Task: estimate the PBE result for the ferroelectric LiNbO3 (11-20) surface [R3c] (10.3 Å film) (remark: doubtful: it includes the strain energy of another functional's geometry).
Answer: surface energy 0.94 J/m2

Task: estimate the PBE result for the (001) surface of orthorhombic LaInO3 [Pnma] (11.5 Å film).
Answer: surface energy 1.01 J/m2

Q: What does PET-MAD-S 1.6 (machine-learned potential) give for the InGaAsSb (100) surface [Pmm2] (19.7 Å film)?
A: The surface energy is 0.47 J/m2.

Task: estimate the PBE result for the (110) surface of TiVSi4 [F222] (4.0 Å film) (remark: doubtful: it includes the strain energy of another functional's geometry).
Answer: surface energy 1.81 J/m2